DFT results

MnO$_2$ in P2/m / r2SCAN+U / calculated density: 4.65 g cm⁻³ / ΔE vs. competing phases: 37 meV per atom; vs expt.: MnO2 (phase not stated): density 5026 kg/m³ (298 K)
Y$_2$AlGe$_2$ in Immm / DFT-r2SCAN / calculated density: 5.45 g cm⁻³ / ΔE vs. competing phases: 5 meV per atom / cohesive energy per atom: 4.74 eV atom⁻¹ / N(E$_F$): 0.50 per eV per atom
MnCo2 in P4/mmm / DFT-r2SCAN / calculated density: 8.20 g cm⁻³ / ΔE vs. competing phases: 25 meV per atom / cohesive energy per atom: 4.35 eV atom⁻¹ / N(E$_F$): 0.45 per eV per atom
Ac$_2$SiI$_2$ in R$\bar{3}$m / r2SCAN+D4 / calculated density: 5.95 g cm⁻³ / ΔE vs. competing phases: -15 meV per atom